First-principles data

Calculations on Al₄MnRh₂ (space group P4/mmm, tetragonal) with r2SCAN+rVV10 yield a density of states within about 0.4 eV of the Fermi level of 0.368 states/eV per atom and a largest spin moment on one atom of 3.251 μB.

Calculations on CrPPt₆ (space group P4/mmm, tetragonal) with MACE-MPA-0 (machine-learned potential) yield a lowest optical phonon at the zone centre (negative if imaginary) of -204.9 cm⁻¹.